When tricarbonyl(trimethylenemethane)ruthenium adsorbed on a full inhibitor layer of ethanol (bound by EtOH + OH* → C2H5O* + H2O; 4.1 per nm²) on amorphous TiO2 with 4.1×10¹⁴ OH/cm² (1.46 nm² slab cell, gas phase at 10 Pa) is calculated with transition-state theory on optB88-vdW//r2SCAN+rVV10 (remark: not checked against measurements; one patch of a glass that a learned potential made; with estimated vibrations), the log10(equilibrium coverage) of the molecularly adsorbed species at 250 °C, as a fraction of sites and with reactions neglected is -6.3. We ran r²SCAN on an O atom (bonded to 1 In and 3 Zn; 3.48 Å from the defect) at interstitial H (charge +1; as a hydroxyl; nearest metals Zn at 2.4 Å, In at 2.7 Å, Zn at 2.9 Å, Ga at 3.0 Å and Zn at 3.0 Å) in amorphous InGaZnO4 (cooled at 3 K/ps) (remark: such values missed their lab check; a learned potential made the glass; includes a lasting rearrangement of the glass) and found that its ¹⁷O quadrupolar coupling constant C_Q is -1.77 MHz and its electric-field-gradient (EFG) asymmetry η is 0.50. When the reaction SiH3Cl(g) → SiH2Cl* + H* (dissociative adsorption) at the two atoms of one dimer (bare Si and bare Si) on otherwise chlorine-covered, 2×1-reconstructed (001) surface of silicon (cell area 2.36 nm²) is calculated with transition-state theory on rev-vdW-DF2//r2SCAN+rVV10 (remark: r2SCAN+rVV10 missed its lab check on barriers), the log10(k/s⁻¹) from the adsorbed state at 800 °C is 11.7 and the log10(k/s⁻¹) from the adsorbed state at 1000 °C is 11.9. We ran r²SCAN on Co solute at the CSL-matched Cu(111)‖Ti(0001) interface (minimum-energy interstitial site, Γ = 1/(0.66 nm²), surface cells 4:3, twist θ = 30°, strain ε(Ti) = -0.6% and -0.6%) (remark: not checked against measurements; an idealized interface, with no sites tried inside the Ti) and found that its segregation energy ΔE_seg from a bulk Cu substitutional site (negative if bound) is 0.88 eV. We ran PW6B95-D3(BJ)//ωB97X-D3(BJ) on the gas-phase formation of GeH3OCHO and H2 from GeH4 and HCOOH by protonolysis and found that its ΔH of reaction at 298 K is -24.9 kJ/mol. When the reaction Hf-O + H2O → Hf-OH + H-O of one molecule with one Hf-O bond in vitreous HfSiO4 (at one representative 2.24 Å Hf–O bond, attacked Hf coordinated by 6 O, leaving O by 1 Si and 2 Hf at 104° and 127° to that bond) is calculated with r2SCAN on r2SCAN+rVV10 geometries (remark: not checked against measurements; a learned potential made the glass; other bonds change too; the search is unsure in glasses with a metal), the relative energy ΔE of the reactant complex (free gas + empty glass = 0) is -0.64 eV. When gaseous GeH2Et2 (name: diethylgermane) is calculated with binary-encounter-Bethe (BEB) theory on Hartree-Fock orbitals with an ωB97M-V threshold (remark: not checked against measurements), the maximum of the total ionization cross section σ_ion(E) for electron collisions is 15.2 Å² and the position of the maximum in the electron ionisation cross-section is 70 eV. When an In atom (bonded to 5 O at 2.14 to 2.28 Å) in a-InGaZnO (In:Ga:Zn = 2:1:3) (defect-free, melt-quenched sample 1) is calculated with r²SCAN (remark: such values missed their lab check, which had only other elements; a learned potential made the glass), the ¹¹⁵In nuclear quadrupole coupling constant (C_Q) is 223 MHz and the electric-field-gradient (EFG) asymmetry η is 0.43. When Cu on C's site in TaC (Fm-3m) is calculated with PBEsol on r2SCAN geometries (remark: not checked against measurements), the heat of solution of copper (references: bulk Cu, diamond-phase carbon) is 3.12 eV. We ran ωB97M-V/SMD//B3LYP-D4 on the aqueous cleavage of the Al-O bond of Al(OH)2(H2O)-OSi(OH)3 (a cluster model of a silicate of Al) by HF (3 further explicit waters, etchant at 1 mol/L, a path on which the metal first binds the new group) (remark: this method missed its lab check; includes the metal's uptake of water; the metal may hold too few waters; forms with a further bridge, which can be much lower, were left out) and found that its Gibbs free energy change from the separated reactants to the product complex at 25 °C is -25.1 kJ/mol. We ran HSE06 on r2SCAN+rVV10 geometries on 4L-WS2 (AbA BcB CaC AcA) (atomic planes listed from the bottom, A/B/C for anions and a/b/c for cations) (remark: not checked against measurements) and found that its layer-resolved CBM weight (layer 1, numbered bottom to top) is 100 %, its layer-resolved CBM weight (layer 2, numbered bottom to top) is 0.00 %, its layer-resolved CBM weight (layer 3, numbered bottom to top) is 0.00 % and its layer-resolved CBM weight (layer 4, numbered bottom to top) is 0.00 %. We ran transition-state theory on r2SCAN+rVV10 on RuO4 adsorbed on a full inhibitor layer of 1,2,4-triazole (bound by triazole → C2H3N3*; 3.8 per nm²), less one molecule per cell, on clean Ru(0001) surface (surface cell area 1.57 nm²) (remark: not checked against measurements; with estimated vibrations) and found that its activation energy for molecular desorption from the Arrhenius equation at 250 °C is 4.01 eV, its log10 of the pre-exponential for desorption of the adsorbed molecule without reaction, in s⁻¹, at 250 °C is 17.7, its log10 of the molecular desorption rate constant in s⁻¹ at 150 °C is -30.0, its log10 of the molecular desorption rate constant in s⁻¹ at 250 °C is -20.9 and its log10 of the molecular desorption rate constant in s⁻¹ at 350 °C is -14.7. We ran HSE06 on Li2AgIn (F-43m) (remark: not checked against measurements) and found that its ballistic conductance per unit area across the (001) plane is 0.778 ×10¹⁵ S/m², its ballistic conductance per unit area across the (110) plane is 0.755 ×10¹⁵ S/m², its ballistic conductance per unit area across the (111) plane is 0.780 ×10¹⁵ S/m² and its orientation-averaged ballistic conductance per unit area is 0.771 ×10¹⁵ S/m². When an O atom (bonded to 2 Ga and 1 Zn; 3.84 Å from the defect) at interstitial H (charge -1; as H on metal; nearest metals Zn at 1.6 Å, Ga at 1.8 Å, Ga at 2.7 Å, Ga at 3.4 Å and Ga at 3.4 Å) in a-InGaZnO (In:Ga:Zn = 1:4:1) is calculated with r²SCAN (remark: such values missed their lab check; a learned potential made the glass; usually not the lowest form at this charge), the ¹⁷O quadrupolar coupling constant C_Q is 5.19 MHz and the electric-field-gradient (EFG) asymmetry η is 0.18. We ran PBE0-D3(BJ)/SMD//B3LYP-D4 with 12 explicit outer waters on the aqueous half-reaction [Fe(CN)3(H2O)3] + e⁻ ⇌ [Fe(CN)3(H2O)3]⁻ (ligand, in any protonation state: cyanide) (remark: the method's mean absolute error on like measurements is 0.19 V; a species may have a lower form) and found that its E° vs SHE is 0.68 V. When an O atom (bonded to 2 In and 1 Ga at 1.84 to 2.12 Å) in amorphous In-Ga-Zn oxide (In:Ga:Zn = 2:1:1) (defect-free, quenched sample 7) is calculated with r²SCAN (remark: such values missed their lab check; a learned potential made the glass), the ¹⁷O quadrupolar coupling constant C_Q is 5.30 MHz and the electric-field-gradient (EFG) asymmetry η is 0.53. When the reaction Al(N(CH3)2)(CH3)* → Al(CH3)* + N(CH3)2* on W(110) is calculated with rev-vdW-DF2, the dTS(Al-N), breaking bond is 2.92 Å, the magnitude of the TS imaginary frequency with the slab atoms held fixed is 93 cm⁻¹, the net charge on the adsorbate at the saddle point (Bader partitioning) is 0.32 e and the ZPE correction to Ea,fwd is -0.03 eV. We ran optB88-vdW//PBE0-D3(BJ) on the gas-phase reaction Si(CH3)3(OH) → Si(CH2)(CH3)2 + H2O (remark: not checked against measurements) and found that its molar reaction enthalpy at 298 K is 301.0 kJ/mol. We ran RPBE on the point defect Ge_Si in B20 CoSi (No. 198) (remark: a doubtful electronic state; not checked against measurements) and found that its relaxation volume ΔV_rel is 3.2 Å³, its rate of change of formation energy with (001) in-plane biaxial tensile strain is -50 meV/% and its ∂E_form/∂ε for [100] uniaxial loading with free lateral relaxation, tensile strain positive is -18 meV/%. We ran transition-state theory on ωB97M-V//r2SCAN+rVV10 (no better than guessing on published processes) on the initial uptake of SiH4 with no inhibitor on H-Si(100) (2×1, singly terminated dimer atoms) relative to a-SiO2 at a surface OH coverage of 4.1 nm⁻² (precursor pressure of 10 Pa) (remark: r2SCAN+rVV10 missed its lab check on sticking probabilities; first steps on ideal surfaces, not a film's selectivity; one patch of a glass that a learned potential made; the slab has a lower form; this approach missed its lab check on selectivity) and found that its log10 of the ratio of the uptake rate on H-terminated Si to that on SiO2 at 400 °C is -5.0, its log10 of the ratio of the uptake rate on H-terminated Si to that on SiO2 at 500 °C is -4.1 and its log10 of the ratio of the uptake rate on H-terminated Si to that on SiO2 at 600 °C is -3.4. We ran r²SCAN on an In atom (with a share of the trapped electrons; neighbours O at 2.21, 2.21, 2.22, 2.22 and 2.27 Å; nearest metal In at 2.84 Å; 2.5 Å from the defect) at an O vacancy holding one H (charge -1; as H on metal; the missing O was bonded to 3 In and 1 Zn; nearest metals In at 1.9 Å, Zn at 2.3 Å, In at 2.3 Å, In at 2.5 Å and In at 3.7 Å) in a-InGaZnO (In:Ga:Zn = 5:1:3) (remark: not checked against measurements; a learned potential made the glass; it may ionize in a larger cell; metals trap two of the electrons, and in HSE06 such forms are almost never as stable as charge +1; without the cell's charged background, about 0.2 eV higher per unit of positive charge; with the core hole its sign may differ) and found that its initial-state contribution to the In 1s binding energy shift from the average over In atoms in the defect-free film is 0.09 eV and its defect-induced initial-state shift in the In 1s binding energy of the same atom is -0.17 eV. When an In atom (neighbours O at 2.10, 2.11, 2.13, 2.15, 2.26 and 2.29 Å; nearest metal Zn at 2.81 Å; 4.74 Å from the defect) at an O vacancy (charge +1; the missing O was bonded to 1 In, 1 Ga and 2 Zn; nearest metals Zn at 1.9 Å, Zn at 1.9 Å, Ga at 2.0 Å, In at 2.4 Å and In at 3.3 Å) in amorphous In-Ga-Zn oxide (In:Ga:Zn = 2:3:1) is calculated with LAK on r2SCAN geometries (remark: a learned potential made the glass; the structure isn't a minimum in HSE06; this form is never the stable one in HSE06), the s-orbital spin population in the atom's PAW sphere is 0.002 electrons, the α minus β p-electron population in the atom's PAW sphere is 0.001 electrons and the atomic d spin population ρd within the PAW radius is 0.001 electrons. We ran optB88-vdW//rev-vdW-DF2 on the reaction TaI5(g) + 13/8 Si2Cl6(g) + 39/8 H2(g) → TaSi2(s) + 5/4 SiI4(g) + 39/4 HCl(g) (remark: this method missed its lab check, putting depositions too far uphill) and found that its ΔEel for the reaction is 6.88 eV, its ΔG at 200 °C with each gas at 1 bar is 4.36 eV, its ΔG at 300 °C with each gas at 1 bar is 3.85 eV and its ΔG at 400 °C with each gas at 1 bar is 3.35 eV. When an O atom (bonded to 2 In and 1 Ga; 3.40 Å from the defect) at interstitial H (charge -1; as a hydroxyl; nearest metals Zn at 2.6 Å, Ga at 2.6 Å, Ga at 2.7 Å, In at 3.3 Å and In at 3.3 Å) in a-InGaZnO (In:Ga:Zn = 1:3:2) is calculated with HSE06 on r2SCAN geometries (remark: such values missed their lab check; a learned potential made the glass; metals trap two of the electrons, and in HSE06 such forms are almost never as stable as charge +1), the ¹⁷O quadrupolar coupling constant C_Q is 3.92 MHz.